DFT results

Formula; Symmetry; Case; Theory; Remark; Result
Ba₂AuSn₃; Fmmm; platinum substituting for gold, 1 in 4; HSE06; -; density of states N(E) averaged over approximately E_F ± 0.4 eV 0.316 states/eV per atom
Hf₂Ge; P6̄2m; neutral hafnium monovacancy (11-fold site), 27-atom cell, Ge-rich; r2SCAN; -; formation energy 2.6 eV
Cu11Ga3; Pm; neutral Ga vacancy (site 2 of 2), 28-atom cell, Ga-rich; HSE06; doubtful: it includes the strain energy of another functional's geometry; formation energy 1.6 eV
Rb₂MgMnF₆; Fm3̄m; -; LDA+U; -; largest single-site spin moment (m_max) 4.542 Bohr magnetons